Calculated properties

formula & space group & theory & result \\
\hline
BiN2F3 & P21/m & r2SCAN+rVV10 & V/N 17.5 A^3/atom \\
Zr3Zn & Pmma & r²SCAN & imaginary part of the interband dielectric function at 0.5 eV 90; imaginary part of the interband dielectric function at 0.75 eV 61; imaginary part of the interband dielectric function at 1 eV 48; imaginary part of the interband dielectric function at 1.25 eV 35; imaginary part of the interband dielectric function at 1.5 eV 29; imaginary part of the interband dielectric function at 2 eV 21 \\
La$_6$CO$_2$N$_3$ & No. 12 & r²SCAN & real part of the relative permittivity at 633 nm 3.6; imaginary relative permittivity (2nk) at 633 nm 2.7 \\
K$_2$YNpSe$_4$ & No. 10 & r2SCAN+rVV10 & m*$_h$,b 0.31 m_e; m$_h$* (10° from a*) 12 m_e; m$_h$ at 10° to [001] 36 m_e \\